## isolated slab with 6 metal-atom layers built from bulk P21/c HfO₂ in the (-111) orientation, bare, doped with 2 N for O and 1 O vacancy per 44 Å² cell, dopants in the second cation layer
r²SCAN on r²SCAN+rVV10 geometries results
remark: not checked against measurements
energy of solution of nitrogen from NH₃, releasing H₂O: 3.171 eV per N
doping-induced change in the vacuum level difference (dopant-side surface minus opposite surface): 0.33 eV

## unsupported (001) nanosheet comprising 6 cationic layers of orthorhombic Pca21-Hf₀.₅Zr₀.₅O₂, polar axis c, Hf and Zr in alternate planes, 1×2 cell, with 2 × (OH⁻ added on the positive face and H⁺ added on the negative face), doped with 2 N for O and 1 O vacancy per 53 Å² cell, dopants in the outermost cation layer at the polarization's positive face
r²SCAN+rVV10 results
remark: not checked against measurements; includes a lasting rearrangement of the host
energy of solution of nitrogen from NH₃, releasing H₂O: 2.301 eV per N

## unsupported (001) nanosheet comprising 6 cationic layers of orthorhombic Pca21-ZrO₂, polar axis c, 1×2 cell, with 2 × (OH⁻ added on the positive face and H⁺ added on the negative face), doped with 2 N for O and 1 O vacancy per 53 Å² cell, dopants in the outermost cation layer at the polarization's positive face
PBEsol on r²SCAN+rVV10 geometries results
remark: not checked against measurements; includes a lasting rearrangement of the host
energy of solution of nitrogen from NH₃, releasing H₂O: 1.826 eV per N